Calculated properties

crystal; space group; system; theory; remark; result
NiBi2O6; Pnnm; neutral O vacancy (site 1 of 2), 36-atom cell; DFT (PBEsol); -; density of states within about 0.4 eV of the Fermi level 0.278 states/eV per atom
Cu3Au-type Pt₃Zr; -; -; vdW-DF2; -; density of states within about 0.4 eV of the Fermi level 0.382 states/eV per atom
Al₃Ru₂; I4/mmm, no. 139; As_Ru, substitution level 1/10; DFT-LDA; -; density of states within about 0.4 eV of the Fermi level 0.324 states/eV per atom
CrMoNb₆; I4/mmm, no. 139; Mn_Cr, substitution level 1/4; HSE06 hybrid DFT; -; density of states within about 0.4 eV of the Fermi level 0.847 states/eV per atom
Cu₅MnPt₂; Pbam, no. 55; neutral V_Pt, 32 atoms/cell; r2SCAN meta-GGA; -; "density of states within about 0.4 eV of the Fermi level 0.303 states/eV per atom; net spin moment of the cell 0.056 μB; largest spin moment on one atom 4.122 μB"
RuTi₂Zn; P4/mmm, no. 123; Ni_Zn, substitution level 1/8; DFT (PBEsol); -; density of states within about 0.4 eV of the Fermi level 0.644 states/eV per atom
HfCrSi; Pnma; Ta substituting for Hf, 1 in 8; rev-vdW-DF2; -; density of states within about 0.4 eV of the Fermi level 0.756 states/eV per atom
HfN₅Ti₃Zr; I4mm, no. 107; C_N (next to 1 Hf, 4 Ti and 1 Zr), 20% C-doped; optB88-vdW; -; density of states within about 0.4 eV of the Fermi level 0.383 states/eV per atom
famatinite Cu3SbS4; I-42m; Ru substituting for Sb, 1 in 4; HSE06 hybrid DFT; -; density of states within about 0.4 eV of the Fermi level 0.147 states/eV per atom
CoIr₂Ni; I4/mmm, no. 139; Pt_Ni, substitution level 1/8; DFT (PBEsol); -; "density of states within about 0.4 eV of the Fermi level 1.431 states/eV per atom; spin polarisation near the Fermi level -11.04 %; net spin moment of the cell 7.702 μB; largest spin moment on one atom 0.884 μB"
normal spinel nickel aluminum oxide; -; Co_Ni, 12.5% Co-doped; r2SCAN meta-GGA; doubtful: the cells may differ in a second way, such as a distortion that only some of them made, so their differences needn't come from the stated change; density of states within about 0.4 eV of the Fermi level 0.233 states/eV per atom
MnTe₄Ti; P-3m1, no. 164; Sb_Te (next to 3 Ti), substitution level 1/16; r2SCAN meta-GGA; -; "density of states within about 0.4 eV of the Fermi level 0.447 states/eV per atom; spin polarisation near the Fermi level 37.74 %; net spin moment of the cell 12.04 μB; largest spin moment on one atom 3.655 μB"
Nb₂S₈SnZr; P3m1, no. 156; Cu_Sn, substitution level 1/4; r2SCAN+D3(BJ); -; density of states within about 0.4 eV of the Fermi level 0.405 states/eV per atom
Ba4Pd3; I-43d; Ni substituting for Pd, 1 in 12; r2SCAN+rVV10; -; density of states within about 0.4 eV of the Fermi level 0.561 states/eV per atom
nickel disilicide; Fm-3m, no. 225; -; rMS-RPBEl; -; density of states within about 0.4 eV of the Fermi level 0.290 states/eV per atom
AsCoFe; P31m, no. 157; Rh_Co, substitution level 1/9; r2SCAN meta-GGA; -; "density of states within about 0.4 eV of the Fermi level 0.671 states/eV per atom; spin polarisation near the Fermi level -34.10 %; net spin moment of the cell 26.81 μB; largest spin moment on one atom 2.895 μB"